r2SCAN predicts that SrBaSeTe (R3m, no. 160) has a ΔE_f of -2.2 eV per atom.